Calculated properties

Within HSE06 on r²SCAN geometries, an O atom (bonded to 3 In and 1 Ga; 2.46 Å from the defect) at an O vacancy with one H 3.7 Å away (charge -1; as H on metal; the missing O was bonded to 4 In; the metals nearest to the vacant site are Ga at 1.7 Å, In at 1.7 Å, In at 1.8 Å, In at 3.2 Å and Zn at 3.6 Å) in amorphous In-Ga-Zn oxide (In:Ga:Zn = 4:1:1) (remark: such values missed their lab check; a learned potential made the glass; it may ionize in a larger cell; metals trap two of the electrons, and in HSE06 such forms are almost never as stable as charge +1) is found to have a ¹⁷O QCC (C_Q) of 4.69 MHz.
Within r2SCAN, an O atom (bonded to 2 In and 2 Zn; 3.25 Å from the defect) at an O vacancy (charge +2; the missing O was bonded to 2 In and 2 Zn; nearest metals Zn at 2.3 Å, In at 2.4 Å, In at 2.4 Å, Zn at 2.7 Å and In at 3.8 Å) in non-crystalline In-Zn oxide of metal composition In:Zn = 5:1 (remark: such values missed their lab check; a learned potential made the glass) is found to have a ¹⁷O QCC (C_Q) of 1.34 MHz and a η (EFG) of 0.71.
Within HSE06 on r²SCAN geometries, an O atom (bonded to 2 In and 1 Ga at 1.80 to 2.25 Å) in amorphous In-Ga-Zn-O (In:Ga:Zn = 1:2:1) (defect-free, melt-quenched sample 7) (remark: such values missed their lab check; a learned potential made the glass) is found to have a ¹⁷O QCC (C_Q) of 6.41 MHz.
Within HSE06 on r²SCAN geometries, an O atom (bonded to 2 In and 1 Ga; 3.18 Å from the defect) at interstitial H (charge -1; as H on metal; nearest metals In at 1.7 Å, Ga at 2.7 Å, In at 2.8 Å, Ga at 2.8 Å and Ga at 3.4 Å) in non-crystalline In-Ga oxide of metal composition In:Ga = 1:1 (remark: such values missed their lab check; a learned potential made the glass; usually not the lowest form at this charge) is found to have a ¹⁷O QCC (C_Q) of 6.08 MHz.